[WC] AgAl (P3m1): density of states within about 0.4 eV of the Fermi level = 0.291 states/eV per atom
[GGA-PBEsol] YPd6Sb4 (P-6m2), Bi replacing Sb (6-fold site), 1 in 12: density of states within about 0.4 eV of the Fermi level = 0.440 states/eV per atom
[SOGGA] TaW4Ge2Si8 (I4/mmm): density of states within about 0.4 eV of the Fermi level = 0.189 states/eV per atom
[HSE] Ti2Ni4CdGa (P4/mmm), Ge replacing Ga, 1 in 4 (remark: doubtful: it relaxed to a cell whose proportions differ from the given one's by over 8%): density of states within about 0.4 eV of the Fermi level = 0.559 states/eV per atom
[HSE] Sr2Ni2As2N (C2/m): density of states within about 0.4 eV of the Fermi level = 0.412 states/eV per atom
[GGA-PBEsol] δ-WN (P-6m2), La replacing W, 1 in 18: density of states within about 0.4 eV of the Fermi level = 0.405 states/eV per atom
[r²SCAN+SOC] Ti8Co2PdSb4 (C2), Hf replacing Ti, 1 in 16: density of states within about 0.4 eV of the Fermi level = 0.846 states/eV per atom
[r²SCAN+D3(BJ)] Zr2Pd2Cu2GaAl (P-4m2), neutral Pd antisite on the Cu site, 32-atom cell: density of states within about 0.4 eV of the Fermi level = 0.410 states/eV per atom
[TASK] D022 TaPd3 (I4/mmm): density of states within about 0.4 eV of the Fermi level = 0.341 states/eV per atom
[optB88-vdW] Ta4Nb2VC7 (R3m), Si replacing C (site 6 of 7), 4.76% Si: density of states within about 0.4 eV of the Fermi level = 0.381 states/eV per atom
[r²SCAN] TaMoW2B2 (Cmmm): density of states within about 0.4 eV of the Fermi level = 0.400 states/eV per atom, energy of mixing from TaWB and MoWB in the P4/mbm structure = -9.832 meV/atom
[r²SCAN] Mo3B2 (P4/mbm), Ge replacing Mo (6-fold site), 16.7% Ge: density of states within about 0.4 eV of the Fermi level = 0.460 states/eV per atom
[optB88-vdW] CaTaGe (P4/nmm), neutral Ta vacancy, 24-atom cell: density of states within about 0.4 eV of the Fermi level = 0.699 states/eV per atom
[GGA-PBEsol] TiCuGeSi (P4/nmm), neutral Si antisite on the Cu site, 32-atom cell: density of states within about 0.4 eV of the Fermi level = 0.308 states/eV per atom
[r²SCAN+SOC] SnSi3C2Ge2 (P3m1): density of states within about 0.4 eV of the Fermi level = 0.095 states/eV per atom
[optB88-vdW] Ba2Mg2PbGe (Imma): density of states within about 0.4 eV of the Fermi level = 0.195 states/eV per atom, energy of mixing from BaMgPb and BaMgGe in the P4/nmm structure = 16.23 meV/atom
[GGA-PBEsol] WReSn (I4/mmm) (remark: doubtful): density of states within about 0.4 eV of the Fermi level = 0.432 states/eV per atom
[HSE] Sr2MgRh4Ge3 (C222): density of states within about 0.4 eV of the Fermi level = 0.328 states/eV per atom
[HSE] Ti2MoSb (P4/mmm): density of states within about 0.4 eV of the Fermi level = 0.495 states/eV per atom
[GGA-PBEsol] NiSi2 (Fm-3m), Bi replacing Ni, 1 in 16: density of states within about 0.4 eV of the Fermi level = 0.375 states/eV per atom
[GGA-PBEsol] A15 Ta3Au, Pb replacing Ta, 1 in 24 (remark: doubtful: the average over energy may be far from the value at the Fermi level itself, and can even change the other way): density of states within about 0.4 eV of the Fermi level = 0.974 states/eV per atom
[GGA-PBEsol] LaFeAl4 (Pmma), Cd replacing Al (next to 6 Al, 2 Fe and 4 La), 1 in 16: density of states within about 0.4 eV of the Fermi level = 0.643 states/eV per atom
[r²SCAN+SOC] Hf4NbMoC4N2 (C2): density of states within about 0.4 eV of the Fermi level = 0.328 states/eV per atom
[GGA-PBEsol] Pt2GeSi (Pmc21), neutral Pt vacancy (site 1 of 4), 32-atom cell: density of states within about 0.4 eV of the Fermi level = 0.267 states/eV per atom
[optB88-vdW] Ta2WMoS8 (P3m1), Cl replacing S (site 6 of 8), 1 in 32 (remark: doubtful: the cells may differ in a second way, such as a distortion that only some of them made, so their differences needn't come from the stated change): density of states within about 0.4 eV of the Fermi level = 0.372 states/eV per atom
[r²SCAN] BaSrPt2Pb6 (Amm2): density of states within about 0.4 eV of the Fermi level = 0.378 states/eV per atom, shear modulus (Hill average) = 9.83 GPa, Young's modulus (Hill average) = 27.86 GPa, Poisson's ratio (Hill average) = 0.417, longitudinal speed of sound in a polycrystal = 2.580 km/s, transverse speed of sound in a polycrystal = 0.973 km/s
[LDA] Ir3NiSi2 (P-4m2), neutral Ni vacancy, 24-atom cell: density of states within about 0.4 eV of the Fermi level = 0.701 states/eV per atom
[HSE] SrPF (Cmcm): density of states within about 0.4 eV of the Fermi level = 0.130 states/eV per atom
[r²SCAN] TiTa3V8 (P3m1), neutral V-on-Ta antisite (next to 3 Ta, 1 Ti and 12 V), 36-atom cell: density of states within about 0.4 eV of the Fermi level = 1.242 states/eV per atom
[v2-sregTM] V2TaNbO8 (Immm): density of states within about 0.4 eV of the Fermi level = 0.409 states/eV per atom, spin polarisation near the Fermi level = 88.92 %, largest spin moment on one atom = 1.728 μB
[r²SCAN+rVV10] Zr4NiGa (P4/mcc): density of states within about 0.4 eV of the Fermi level = 1.148 states/eV per atom
[HSE] YbGd2In3 (P-3m1): density of states within about 0.4 eV of the Fermi level = 0.436 states/eV per atom, spin polarisation near the Fermi level = 0.51 %, largest spin moment on one atom = 7.214 μB